Calculated properties

The neutral Hf vacancy (V_Hf) in HfCl4 (P-1, triclinic) (30-atom cell, Cl-rich) was studied in PET-OMat-S+D3(BJ) (machine-learned potential), where its energy of formation equals -0.25 eV.

Hf3Ti3Cr2N8 (Immm, orthorhombic) was studied in r2SCAN, where its formation energy from the elements equals -1.68 eV per atom.

Within PET-MAD-S 1.6 (machine-learned potential), the YNi2Si2 (100) surface (I4/mmm, tetragonal) (7.9 Å film) is found to have a specific surface energy of 1.91 J m-2.

Within PBE+D3(BJ), a nanosheet of 1T-TiSe2 (P-3m1, trigonal) (2 layers) is found to have a nearest-neighbor distance averaged over all atoms of 2.543 Å, a thickness d from the bottommost to the topmost atom of 9.073 Å and a mean interlayer spacing ⟨d⟩ of 5.937 Å.

Within PBEsol, Pb incorporated on the Ta sublattice (Pb_Ta) (site 1 of 2) in Zr2Ta3C5 (C2/m, monoclinic) (16.7% Pb) is found to have a cell length a of 10.71 Å, a lattice parameter b of 3.256 Å, a cell length c of 7.948 Å, an avg. dopant–NN distance (6 neighbors) of 2.398 Å and a per-atom volume change ΔV/V_0 of 4.088 %.

Ca incorporated on the Li sublattice (Ca_Li) in NaLiC2 (Imm2, orthorhombic) (1 in 8) was studied in PBE, where its substitution energy equals 0.54 eV.

the Sr2CN2Cl2 (100) surface (C2/m, monoclinic) (4.8 Å film) was studied in HSE06@PBE, where its IP equals 6.01 eV.

Within WC, CuZnS2 (P3m1, trigonal) (under +2% of biaxial strain in the (0001) plane) is found to have a near-Fermi-level density of states (DOS, window half-width ≈ 0.4 eV) of 0.510 states/eV per atom.

Hf incorporated on the Ti sublattice (Hf_Ti) (site 2 of 3) in TaTi3Si4 (Pmmm, orthorhombic) (16.7% Hf) was studied in PBE, where its near-Fermi-level density of states (DOS, window half-width ≈ 0.4 eV) equals 0.568 states/eV per atom.

Within HSE06@PBE, a nanosheet of Ge2Sb2Se5 (P-3m1, trigonal) (1 layer) is found to have a theoretical band gap of 0.88 eV.

Within PBEsol, the (110) surface of CoPt3Ni2 (P4/mmm) (5.7 Å film) is found to have a work function φ of 5.36 eV.

the matlockite PbFCl (100) surface (6.1 Å film) was studied in PBE+SOC, where its E_vac − E_CBM equals 3.52 eV.

A neutral I vacancy in SbTe2I (Pmma) (32-atom cell) was studied in r2SCAN, where its mean outward NN displacement Δr around the defect equals -0.067 Å and its max. displacement of host atoms equals 0.256 Å.

the Ga3PAs2 (010) surface (Imm2, orthorhombic) (11.8 Å film) was studied in MACE-MPA-0 (machine-learned potential), where its specific surface energy equals 0.58 J m-2.

Within r2SCAN, Mg incorporated on the Si sublattice (Mg_Si) (next to 3 C) in Si3C (R3m, rhombohedral) (1 in 21) is found to have a near-Fermi-level density of states (DOS, window half-width ≈ 0.4 eV) of 0.133 states/eV per atom.

The (11-20) surface of AuCuSn2 (P312) (3.7 Å film) was studied in LDA, where its work function φ equals 4.62 eV.

Within PET-OMat-S (machine-learned potential), Ta3TiGe2Si6 (C2, monoclinic) is found to have a K_0 of 164 GPa.

When Mg0.5Zn0.5O (alloy) is measured, the band gap is 4.5 eV (film). Within PBE0@PBE, MgZnO2 (P3m1) is found to have a theoretical max. energy gap near E_F of 4.342 eV and a theoretical electronic gap between occupied and empty levels of 4.342 eV.

P substituting for Te (site 1 of 4) in WMoS2Te2 (P3m1) (1 in 12) was studied in PBE+D3(BJ), where its cell length a equals 3.299 Å, its cell length c equals 25.61 Å, its avg. dopant–NN distance (3 neighbors) equals 2.445 Å and its per-atom volume change ΔV/V_0 equals -1.637 %.

Within PBEsol, the TiCrO4 (100) surface (Pmn2_1, orthorhombic) (7.3 Å film) is found to have a theoretical band gap of 0.00 eV.

Mg4Se3Te (Cm) was studied in SevenNet-l3i5+D3(BJ) (machine-learned potential) (remark: without LO-TO splitting), where its highest-frequency Γ mode without LO–TO splitting equals 304 cm⁻¹.

A nanosheet of GeP (C2/m, monoclinic) (3 layers) was studied in PBEsol, where its E_vac − E_CBM equals 4.30 eV.

Within HSE06@PBE, HfHgO3 (R32, rhombohedral) is found to have a theoretical band gap of 1.60 eV.

Within PBEsol, the NaTaO3 (11-20) surface (R3c, rhombohedral) (11.0 Å film) is found to have an IP of 6.54 eV.